Calculations on Al1 As3 Ba3 [Cmce] (calculated at 600 K) with r²SCAN+rVV10 yield a κ_lat (a axis) of 0.63 W/(m K), a lattice thermal conductivity along the b axis of 0.61 W/(m K) and a c-axis lattice thermal conductivity of 0.66 W/(m K).

With DFT (r2SCAN), we obtain for Au1 Ba1 F1 S1 [Cmme] a highest phonon frequency ω_max of 331 cm-1, a highest zone-centre LO frequency of 331 cm-1, a centroid of the phonon DOS of 157 cm-1, a first-moment Debye temperature of 301 K, a largest phonon DOS gap of 0 cm-1 and a zero-point energy of 29.2 meV/atom.

With r²SCAN+rVV10, we obtain for Au1 Bi1 Ca1 Sr1 [F-43m] a F_vib including zero-point energy at 50 K of 13 meV/atom, a F_vib including zero-point energy at 100 K of 3 meV/atom, a F_vib including zero-point energy at 200 K of -33 meV/atom, a F_vib including zero-point energy at 298 K of -81 meV/atom, a F_vib including zero-point energy at 600 K of -272 meV/atom and a F_vib including zero-point energy at 1000 K of -586 meV/atom.

Calculations on p-type conduction in Nb1 P2 S8 [Cmce] with r²SCAN with spin–orbit coupling (remark: The undoped crystal's own electrons and holes change the coefficient by 10 μV/K or more up to 10¹⁸ per cm³ at 900 K, and the second set's often at heavier doping and lower temperature too. Those values hang on the gap, and on giving electrons and holes the same relaxation time. r2SCAN usually makes a gap too narrow. HSE06 gives these bands a gap of 2.25 eV; The holes are so heavy that they may hop rather than move in bands, which the calculation assumes) yield a (S²σ/τ)_max at T = 300 K of 1.8 ×10¹⁰ W/(m K² s), a (S²σ/τ)_max at T = 600 K of 1.0 ×10¹⁰ W/(m K² s) and a (S²σ/τ)_max at T = 900 K of 0.69 ×10¹⁰ W/(m K² s).

Calculations on Al1 As2 Li3 Mo2 O14 [P-1] with DFT (r2SCAN) yield an rms vibrational amplitude of lithium along a single axis at T = 298 K of 0.164 Å, an rms vibrational amplitude of aluminum along a single axis at T = 298 K of 0.070 Å, an rms vibrational amplitude of molybdenum along a single axis at T = 298 K of 0.067 Å, an rms vibrational amplitude of arsenic along a single axis at T = 298 K of 0.065 Å and an rms vibrational amplitude of oxygen along a single axis at T = 298 K of 0.090 Å.

With r²SCAN+rVV10 and r²SCAN, we obtain for Ba1 Sr4 Te5 [I4/mmm] a Raman shift Δν̃ of the most intense peak of 77 cm-1, a percentage of the total Raman spectral area in the strongest line of 33, a Raman efficiency dS/dΩ of the most intense line of 4.6 ×10⁻⁹ per cm per sr, a total Raman efficiency S_tot of 14 ×10⁻⁹ per cm per sr and a mean ε∞ of 5.38.

With r²SCAN+U+rVV10, we obtain for cobalt tetrachloroaluminate (CoAl2Cl8) [C2/c] an average phonon frequency of the Co atoms of 150 cm-1, an average phonon frequency of the Al atoms of 360 cm-1 and an average phonon frequency of the Cl atoms of 182 cm-1.

With HSE06 with spin–orbit coupling, we obtain for TlSe-type InGaSe2 an intrinsic charge-carrier density (ni, 300 K) of 1.5e+18 per cm³, an intrinsic charge-carrier density (ni, 600 K) of 1e+19 per cm³ and an intrinsic charge-carrier density (ni, 900 K) of 2.5e+19 per cm³.

With r²SCAN+rVV10 and PBEsol+U, we obtain for Mn1 Te5 Zn4 [I-4] a highest longitudinal piezoelectric constant e of 0.05 C/m2, a maximum longitudinal piezoelectric strain constant of 0.8 pC/N, a highest piezoelectric d constant for shear deformation of 1.4 pC/N, an absolute hydrostatic piezoelectric constant dh of 0.0 pC/N, a maximum g33 over all directions of 8.1 mV m/N and a (k_t²)_max of 0.0 %.

Calculations on dipotassium triselenide (K2Se3) [Cmc21] with r²SCAN+rVV10 yield a specific heat capacity at constant volume cV (T = 298 K) of 0.383 kJ/(kg K).

With HSE06 with spin–orbit coupling, we obtain for p-type conduction in Be2 F5 Tl1 [C2/c] a (S²σ/τ)_max at T = 300 K of 25 ×10¹⁰ W/(m K² s), a (S²σ/τ)_max at T = 600 K of 37 ×10¹⁰ W/(m K² s) and a (S²σ/τ)_max at T = 900 K of 42 ×10¹⁰ W/(m K² s).

Calculations on p-type conduction in Al1 As2 O7 Rb1 [P-1] with r²SCAN with spin–orbit coupling (remark: The holes are so heavy that they may hop rather than move in bands, which the calculation assumes) yield a thermoelectric power (TEP) at 900 K with doping of 1e+18 per cubic centimetre of 792 μV/K, a thermoelectric power (TEP) at 900 K with doping of 1e+19 per cubic centimetre of 594 μV/K, a thermoelectric power (TEP) at 900 K with doping of 1e+20 per cubic centimetre of 395 μV/K and a thermoelectric power (TEP) at 900 K with doping of 1e+21 per cubic centimetre of 194 μV/K.

With r²SCAN+rVV10, we obtain for Ba1 S3 Si1 [C2/c] an rms vibrational amplitude of barium along a single axis at T = 298 K of 0.122 Å, an rms vibrational amplitude of silicon along a single axis at T = 298 K of 0.107 Å and an rms vibrational amplitude of sulfur along a single axis at T = 298 K of 0.128 Å.

Calculations on cobalt sulfoantimonide (CoSbS) [P213] with DFT (r2SCAN) yield a calculated minimum direct band gap with spin-orbit coupling of 0.98 eV. Measurements on CoSbS (Pbca) find a band gap of 0.69 eV (undoped, from high-temperature resistivity, Arrhenius fit of resistivity).

With r²SCAN+rVV10, we obtain for NaMg2(SO3)2(OH)·H2O [P-1] a root-mean-square displacement of sodium atoms along a at 298 K of 0.188 Å, a root mean square displacement (RMSD) of Na along the crystallographic b axis at 298 K of 0.157 Å, a root-mean-square displacement of sodium along the c axis at 298 K of 0.109 Å, a root-mean-square displacement of magnesium atoms along a at 298 K of 0.080 Å, a root mean square displacement (RMSD) of Mg along the crystallographic b axis at 298 K of 0.099 Å and a root-mean-square displacement of magnesium along the c axis at 298 K of 0.088 Å.

Calculations on Pb2OF2 [P42/nmc] with DFT (r2SCAN) yield a high-frequency dielectric constant of 3.93, a lattice contribution to the static dielectric constant of 16.8, an index of refraction (n) of 1.98, a double refraction of 0.046, a normal-incidence reflectance below the band gap of 0.109 and an electronic dipole polarizability of 11.4 Å³ per formula unit.

Calculations on Hg1 S2 Zn1 [Pna21] with DFT (r2SCAN) yield a maximum Pockels coefficient r_max of 7.22 pm/V, a max. electro-optic FOM (n³r) of 132 pm/V and a max. EO figure of merit n³r/εr (εr parallel to the field) of 9.42 pm/V.

Calculations on p-type conduction in B2 Ga1 O6 Sc1 [R-3] with HSE06 with spin–orbit coupling yield a (S²σ/τ)_max at T = 300 K of 32 ×10¹⁰ W/(m K² s), a (S²σ/τ)_max at T = 600 K of 56 ×10¹⁰ W/(m K² s) and a (S²σ/τ)_max at T = 900 K of 62 ×10¹⁰ W/(m K² s).

Calculations on MgPSeS2 [C2/m] (at 300 K) with r²SCAN+rVV10 yield a κL along a in a single 100 nm grain of 4.9 W/(m K), a lattice contribution to the thermal conductivity along b within one grain of size 100 nm of 4.8 W/(m K) and a c-axis κph within one 100 nm crystallite of 1.2 W/(m K).

Calculations on Bi2Ga2Al2O9 [Pbam] with DFT (r2SCAN) yield an rms vibrational amplitude of bismuth along a single axis at T = 298 K of 0.074 Å, an rms vibrational amplitude of gallium along a single axis at T = 298 K of 0.066 Å, an rms vibrational amplitude of aluminum along a single axis at T = 298 K of 0.065 Å and an rms vibrational amplitude of oxygen along a single axis at T = 298 K of 0.083 Å.

With DFT (r2SCAN), we obtain for As1 P3 Ru2 [Pm] (remark: signs depend on the cell's orientation) a second-harmonic generation coefficient d11 of 71.2 pm/V, a second-harmonic generation coefficient d33 of 26.5 pm/V, a second-harmonic generation coefficient d12 of 16.1 pm/V, a second-harmonic generation coefficient d32 of 12.2 pm/V, a second-harmonic generation coefficient d31 of 7.31 pm/V and a second-harmonic generation coefficient d13 of 7.19 pm/V.

With r²SCAN+U and HSE06, we obtain for Co3 H2 K2 O10 V2 [C2/m] a highest polar longitudinal optical phonon frequency of 3589 cm-1.

Calculations on CB electrons in Cu1 N2 Nb1 [R-3m] with r²SCAN with spin–orbit coupling (remark: The undoped crystal's own electrons and holes change the coefficient by 10 μV/K or more up to 10¹⁸ per cm³ at 600 K and up to 10¹⁹ at 900 K, and the second set's often at heavier doping and lower temperature too. Those values hang on the gap, and on giving electrons and holes the same relaxation time. r2SCAN usually makes a gap too narrow. HSE06 gives these bands a gap of 1.12 eV) yield a thermoelectric power (TEP) at 300 K with doping of 1e+18 per cubic centimetre of -482 μV/K, a thermoelectric power (TEP) at 300 K with doping of 1e+19 per cubic centimetre of -287 μV/K, a thermoelectric power (TEP) at 300 K with doping of 1e+20 per cubic centimetre of -123 μV/K and a thermoelectric power (TEP) at 300 K with doping of 1e+21 per cubic centimetre of -49 μV/K.

Calculations on Pt1 Rb2 Se2 [Immm] (calculated at 600 K) with r²SCAN+rVV10 yield a κ_lat (a axis) of 2.4 W/(m K), a lattice thermal conductivity along the b axis of 0.71 W/(m K) and a c-axis lattice thermal conductivity of 0.79 W/(m K).

Calculations on electrons in YSc2In3Se6 [C2/m] with r²SCAN with spin–orbit coupling (remark: The undoped crystal's own electrons and holes change the coefficient by 10 μV/K or more up to 10¹⁹ per cm³ at 600 K and up to 10²⁰ at 900 K, and the second set's often at heavier doping and lower temperature too. Those values, of which some even have their sign reversed, hang on the gap, and on giving electrons and holes the same relaxation time. r2SCAN usually makes a gap too narrow) yield a thermoelectric power (TEP) at 600 K with doping of 1e+18 per cubic centimetre of 21 μV/K, a thermoelectric power (TEP) at 600 K with doping of 1e+19 per cubic centimetre of -493 μV/K, a thermoelectric power (TEP) at 600 K with doping of 1e+20 per cubic centimetre of -334 μV/K and a thermoelectric power (TEP) at 600 K with doping of 1e+21 per cubic centimetre of -146 μV/K.

Calculations on CB electrons in Ag1 Ge1 Rh1 S4 [Imma] with HSE06 with spin–orbit coupling yield a largest ratio of power factor to scattering time at 300 K with a thermopower of at least 100 μV/K in magnitude of 3.3 ×10¹⁰ W/(m K² s) and a largest ratio of power factor to scattering time at 600 K with a thermopower of at least 100 μV/K in magnitude of 37 ×10¹⁰ W/(m K² s).

With r²SCAN+U, we obtain for As1 Mg1 Mn1 O6 [P-31c] a root-mean-square displacement of magnesium along the c axis at 298 K of 0.077 Å, a square root of the mean-square displacement (MSD) of Mg along an axis normal to c at 298 K of 0.080 Å, a root-mean-square displacement of manganese along the c axis at 298 K of 0.070 Å, a square root of the mean-square displacement (MSD) of Mn along an axis normal to c at 298 K of 0.057 Å, a root-mean-square displacement of arsenic along the c axis at 298 K of 0.066 Å and a square root of the mean-square displacement (MSD) of As along an axis normal to c at 298 K of 0.064 Å.

With DFT (r2SCAN), we obtain for Ba1 Mo2 O12 P2 [P21/c] (calculated at 300 K) a κ_lat of 2.2 W/(m K), a κL (isotopically pure) of 2.3 W/(m K), a phonon thermal conductivity for a grain size of 100 nm of 1.8 W/(m K), a lattice thermal diffusivity (D_lat) of 1.1 mm²/s, an isochoric heat capacity Cv of 2.07 MJ/(m³ K) and an anharmonic phonon line width in % of frequency (heat-capacity-weighted average) of 1.9.

With r²SCAN with spin–orbit coupling, we obtain for Ge1 Sn1 Te2 [Pnma] (remark: The undoped crystal's own electrons and holes change the coefficient by 10 μV/K or more up to 10¹⁸ per cm³ at 300 K, up to 10¹⁹ at 600 K and up to 10²⁰ at 900 K, and the second set's often at heavier doping and lower temperature too. Those values, of which some even have their sign reversed, hang on the gap, and on giving electrons and holes the same relaxation time. r2SCAN usually makes a gap too narrow. HSE06 gives these bands a gap of 0.47 eV) an intrinsic charge-carrier density (ni, 300 K) of 2e+17 per cm³, an intrinsic charge-carrier density (ni, 600 K) of 6.2e+18 per cm³ and an intrinsic charge-carrier density (ni, 900 K) of 2.6e+19 per cm³.

Calculations on p-type conduction in gamma-dicalcium germanate with HSE06 with spin–orbit coupling yield a thermoelectric power (TEP) at 900 K with doping of 1e+18 per cubic centimetre of 835 μV/K, a thermoelectric power (TEP) at 900 K with doping of 1e+19 per cubic centimetre of 636 μV/K, a thermoelectric power (TEP) at 900 K with doping of 1e+20 per cubic centimetre of 438 μV/K and a thermoelectric power (TEP) at 900 K with doping of 1e+21 per cubic centimetre of 242 μV/K.

With DFT (r2SCAN), we obtain for luzonite Ga3AlAs4 [P-43m] an electron Fröhlich coupling constant of 0.081, an Eb (electron polaron) of 3.0 meV, an electron effective mass including polaronic renormalisation of 0.081 mₑ, a hole–LO-phonon Fröhlich coupling αh of 0.188, an Eb (hole polaron) of 7.0 meV and a hole polaron effective mass of 0.45 mₑ.

With DFT (r2SCAN), we obtain for Hf7 O16 Sr2 [R-3] an rms vibrational amplitude of strontium along a single axis at T = 0 K of 0.037 Å, an rms vibrational amplitude of hafnium along a single axis at T = 0 K of 0.027 Å and an rms vibrational amplitude of oxygen along a single axis at T = 0 K of 0.053 Å.